According to MS-B86bl, IrRuZrSc (F-43m) has a formation energy from the elements of -0.84 eV per atom.
According to DFT-PBEsol, PtCoBaP2 (I-4m2) has a formation energy from the elements of -0.82 eV per atom.
At the AM05 level, SnCs2Cl3Br (I4mm) shows a formation energy from the elements of -1.54 eV per atom.
According to r²SCAN+rVV10, CdPbSrO2Br2 (Cm) has a formation energy from the elements of -1.90 eV per atom.
According to HSE06+D3(BJ), SnTiCu2O6 (Pmm2) (remark: not the ground state) has a formation energy from the elements of -1.58 eV per atom.
According to DFT-PBEsol, ScCuRhSi2 (I-4m2) has a formation energy from the elements of -0.78 eV per atom.
At the DFT (r2SCAN) level, Ca3S2Se (P-3m1) shows a formation energy from the elements of -2.41 eV per atom.
At the HSE06+D3(BJ) level, MoNb3S5Se3 (P3m1) shows a formation energy from the elements of -1.07 eV per atom.
At the BLYP level, RbKZnO2 (I4mm) shows a formation energy from the elements of -1.46 eV per atom.
According to r²SCAN+SOC, ordered La2Se1.5S1.5 (Pmc21) has a formation energy from the elements of -2.44 eV per atom.
According to DFT (r2SCAN), Ta4Zr3TiSi4 (C2/m) has a formation energy from the elements of -0.41 eV per atom.
At the DFT-PBEsol level, BAl3AsSb3 (R3m) shows a formation energy from the elements of 0.05 eV per atom.